Hg2ZnSTe2 (I-4m2, no. 119), (100) slab, 10.9 Å thick layer / DFT (LDA) / electron affinity χ: 4.80 eV
Rb2YScS4, (11-20) slab, thickness: approx. 8 Å / DFT-HSE06 / electron affinity χ: 1.76 eV
MgBe2S3 (Cc, no. 9), (010) slab, 5.5 Å thick layer / DFT-PBEsol / electron affinity χ: 3.09 eV
NiTaO4 (I41md), (100) surface, 9.8 Å film / PBEsol+U / electron affinity χ: 6.98 eV
ordered In0.5Al0.5Se (C2/c, no. 15), (001) slab, 9.8 Å thick layer / DFT (LDA) / electron affinity χ: 3.93 eV
HfS2, Te substituting for S in a sheet, 1 in 24 / DFT-HSE06 / electron affinity χ: 4.89 eV
TeSe (P2_12_12_1, no. 19), (001) slab, 5.6 Å thick layer / DFT (LDA) / electron affinity χ: 3.83 eV
cubic Rb3Bi, (110) slab, 15.8 Å thick layer / DFT-HSE06 / electron affinity χ: 2.40 eV